DFT results

r2SCAN gives Al3V2 (space group P4/m, No. 83) a number of 3d electrons per vanadium atom in filled states of 4.1, a band center ε_3d − EF of occupied V states of -1.73 eV, a number of 3p electrons per aluminum atom in filled states of 2.3 and a band center ε_3p − EF of occupied Al states of -3.93 eV.

r2SCAN predicts that CsO6Po2 (space group Fd-3m, No. 227) has a number of 5p electrons per cesium atom in filled states of 6.0, a band center ε_5p − EF of occupied Cs states of -7.06 eV, a number of 6p electrons per polonium atom in filled states of 1.3, a band center ε_6p − EF of occupied Po states of -5.67 eV, a number of 2p electrons per oxygen atom in filled states of 4.9 and a band center ε_2p − EF of occupied O states of -2.90 eV.

r2SCAN predicts that Lu15O24Sc (space group C2, No. 5) has a number of 5d electrons per lutetium atom in filled states of 1.2, an occupied Lu 5d band centre relative to the VBM of -2.64 eV, a number of 4f electrons per lutetium atom in filled states of 14, an occupied Lu 4f band centre relative to the VBM of -1.63 eV, a number of 3d electrons per scandium atom in filled states of 1.2 and an occupied Sc 3d band centre relative to the VBM of -2.45 eV.

r2SCAN gives KCN4HO5 (space group Cc, No. 9) a number of 3p electrons per potassium atom in filled states of 6.0, an occupied K 3p band centre relative to the VBM of -10.83 eV, a number of 2p electrons per carbon atom in filled states of 1.7, an occupied C 2p band centre relative to the VBM of -6.23 eV, a number of 2p electrons per nitrogen atom in filled states of 2.6 and an occupied N 2p band centre relative to the VBM of -5.16 eV.

r2SCAN predicts that HgPbYb (space group P63/mmc, No. 194) has a number of 5d electrons per ytterbium atom in filled states of 1.9, a band center ε_5d − EF of occupied Yb states of -3.63 eV, a number of 4f electrons per ytterbium atom in filled states of 13.8, a band center ε_4f − EF of occupied Yb states of -0.41 eV, a number of 5d electrons per mercury atom in filled states of 9.9 and a band center ε_5d − EF of occupied Hg states of -7.82 eV.

r2SCAN predicts that CaLa3Zn3 (space group Cmmm, No. 65) has a number of 5d electrons per lanthanum atom in filled states of 2.8, a band center ε_5d − EF of occupied La states of -1.38 eV, a number of 4f electrons per lanthanum atom in filled states of 0.1, a band center ε_4f − EF of occupied La states of -0.86 eV, a number of 3d electrons per zinc atom in filled states of 9.9 and a band center ε_3d − EF of occupied Zn states of -7.18 eV.

r²SCAN+U predicts that Cu5Mg4O18Te3 (space group C2/c, No. 15) has a number of 3d electrons per copper atom in filled states of 9.2, an occupied Cu 3d band centre relative to the VBM of -3.48 eV, a number of 5s electrons per tellurium atom in filled states of 0.7, an occupied Te 5s band centre relative to the VBM of -10.08 eV, a number of 5p electrons per tellurium atom in filled states of 1.2 and an occupied Te 5p band centre relative to the VBM of -6.05 eV.

r²SCAN+rVV10 predicts that GeTe2 (space group C2/c, No. 15) has a number of 4s electrons per germanium atom in filled states of 1.4, a band center ε_4s − EF of occupied Ge states of -9.11 eV, a number of 4p electrons per germanium atom in filled states of 2.4, a number of 5s electrons per tellurium atom in filled states of 1.8, a band center ε_5s − EF of occupied Te states of -10.63 eV and a number of 5p electrons per tellurium atom in filled states of 4.2.

r²SCAN+rVV10 predicts that As4NbSr3 (space group Pnma, No. 62) has a number of 4d electrons per niobium atom in filled states of 4.3, a band center ε_4d − EF of occupied Nb states of -2.55 eV, a number of 4s electrons per arsenic atom in filled states of 1.7, a band center ε_4s − EF of occupied As states of -10.41 eV, a number of 4p electrons per arsenic atom in filled states of 4.2 and a band center ε_4p − EF of occupied As states of -2.39 eV.

r2SCAN gives Al3AuCu2Zr3 (space group P-62m, No. 189) a number of 3p electrons per aluminum atom in filled states of 2.6 and a band center ε_3p − EF of occupied Al states of -3.21 eV.

r²SCAN+U gives O4PTi (space group C2/c, No. 15) a number of 3d electrons per titanium atom in filled states of 2.1, an occupied Ti 3d band centre relative to the VBM of -3.95 eV, a number of 3p electrons per phosphorus atom in filled states of 1.0, an occupied P 3p band centre relative to the VBM of -8.01 eV, a number of 2p electrons per oxygen atom in filled states of 5.0 and an occupied O 2p band centre relative to the VBM of -5.73 eV.

r2SCAN gives C4MoTi3 (space group I4/mmm, No. 139) a number of 3d electrons per titanium atom in filled states of 2.7, a number of 4d electrons per molybdenum atom in filled states of 4.8, a number of 2p electrons per carbon atom in filled states of 3.3 and a band center ε_2p − EF of occupied C states of -3.91 eV.